First-principles data

C on O's site next to Sr on Hf's site in HfZrO4 (Pc) (polar orthorhombic phase, Hf and Zr in alternate (001) planes, charge -2, on the O site with 2 Hf at 2.12 to 2.24 Å and 2 Zr at 2.15 to 2.26 Å) was studied in DFT-r2SCAN (remark: such values missed their lab check, which had only other elements; the frozen core may make Hf's shifts 10 to 20% too large), where its initial-state Hf 4f core-level shift ΔEB with respect to the perfect crystal for the atom at 2.6 Å from the defect centre equals -0.96 eV.
Lu_Hf–S_O in monoclinic HfO₂ (P2₁/c) (net charge +3, at the O lattice position having 3 Hf atoms 2.04 to 2.14 Å away) was studied in DFT-r2SCAN (remark: such values missed their lab check, which had only other elements), where its hafnium 4f initial-state core-level shift (CLS) in binding energy with respect to the pristine crystal, for the one atom with the lower value among 2 inequivalent types 2.8 Å from the center of the defect equals 0.50 eV, its Hf 4f BE(defective) − BE(pristine), initial state only, single atom, higher-valued of 2 kinds of site at 2.8 Å from the defect centre equals 0.57 eV, its initial-state Hf 4f core-level shift ΔEB with respect to the perfect crystal for the atom at 3.5 Å from the defect centre equals 0.68 eV and its initial-state Hf 4f core-level shift ΔEB with respect to the perfect crystal for the atom at 4.7 Å from the defect centre equals 0.88 eV.
Within DFT-r2SCAN, P_Si–V_O in hafnon (HfSiO₄) (charge state -3) (remark: such values missed their lab check, which had only other elements; the frozen core may make Hf's shifts 10 to 20% too large) is found to have an initial-state Hf 4f core-level shift ΔEB with respect to the perfect crystal for the atom at 2.6 Å from the defect centre of -1.76 eV, an initial-state Hf 4f core-level shift ΔEB with respect to the perfect crystal for the atom at 3.0 Å from the defect centre of -1.62 eV, an initial-state Hf 4f core-level shift ΔEB with respect to the perfect crystal for the atom at 3.1 Å from the defect centre of -1.23 eV, an initial-state Hf 4f core-level shift ΔEB with respect to the perfect crystal for the atom at 3.9 Å from the defect centre of -1.40 eV and an initial-state Hf 4f core-level shift ΔEB with respect to the perfect crystal for the atom at 4.0 Å from the defect centre of -1.63 eV.